Computed values

[r2SCAN] BaRuZnH6 (P312, No. 149): average electron effective mass = 1.20 m₀
[r2SCAN] Ca3Ga2P4 (Pnnm, No. 58): average electron effective mass = 0.36 m₀
[r²SCAN+rVV10] Cs2HgSiCl6 (Fm-3m, No. 225): average electron effective mass = 0.46 m₀
[r²SCAN+rVV10] CdThBr6 (R-3, No. 148): average electron effective mass = 1.50 m₀
[r2SCAN] Li4O(CO3) (Cm, No. 8): average electron effective mass = 1.10 m₀
[r2SCAN] Na5LuMo4O16 (I41/a, No. 88): average electron effective mass = 4.20 m₀
[r2SCAN] Ba3AlF9 (Pnma, No. 62): average electron effective mass = 0.50 m₀
[r²SCAN+rVV10] C16H17N5O2 (Cc, No. 9): average electron effective mass = 8.60 m₀
[r²SCAN+rVV10] K2NaRhCl6 (P-3m1): average electron effective mass = 1.50 m₀
[r²SCAN+rVV10] Y2OCl3 (C2/m, No. 12): average electron effective mass = 2.90 m₀
[r²SCAN+U] NbV3O8 (Cm, No. 8): average electron effective mass = 17.00 m₀
[r2SCAN] La2PrNdO4Se3 (Amm2, No. 38): average electron effective mass = 0.30 m₀
[r2SCAN] KSrB5O9 (P21/c): average electron effective mass = 0.63 m₀
[r²SCAN+rVV10] Rb3Li2PuBr9 (P-3m1, No. 164): average electron effective mass = 35.00 m₀
[r²SCAN+U] Sr3NiNb2O9 (P-3m1): average electron effective mass = 1.20 m₀
[r²SCAN+rVV10] C10H8N2O5 (Ima2): average electron effective mass = 3.60 m₀
[r²SCAN+rVV10] C10H10Cl3MnN2O (P-1): average electron effective mass = 6.90 m₀
[r²SCAN+rVV10] La3CI5 (P-1, No. 2): average electron effective mass = 1.50 m₀
[r²SCAN+rVV10] C15H13Cl2NO2 (P-1, No. 2): average electron effective mass = 2.90 m₀
[r²SCAN+U+rVV10] Rb3Cd2CrCl9 (C2/m, No. 12): average electron effective mass = 0.85 m₀
[r²SCAN+U] Ba6ZnCo5Si6O24 (P1, No. 1): average electron effective mass = 0.59 m₀
[r2SCAN] GdPdSbO6 (P312, No. 149): average electron effective mass = 2.50 m₀
[r2SCAN] SrZr(AsO4)2 (C2/m, No. 12): average electron effective mass = 1.10 m₀
[r2SCAN] LiPaNpO6 (P-31c, No. 163): average electron effective mass = 26.00 m₀
[r²SCAN+U] CaCrO3 (C2/c, No. 15): average electron effective mass = 2.30 m₀
[r2SCAN] SrTa2O6 (Pnma): average electron effective mass = 1.10 m₀
[r²SCAN+rVV10] C10H6N2S2 (C2/c, No. 15): average electron effective mass = 1.00 m₀
[r2SCAN] BaMnPtO6 (P312, No. 149): average electron effective mass = 2.00 m₀
[r2SCAN] Y(SH)3 (P63/m, No. 176): average electron effective mass = 0.58 m₀
[r2SCAN] CaGe4O9 (C2, No. 5): average electron effective mass = 0.37 m₀
[r2SCAN] Li5V2N5 (C2/m, No. 12): average electron effective mass = 1.40 m₀
[r2SCAN] Zn2PdO4 (Imma, No. 74): average electron effective mass = 0.49 m₀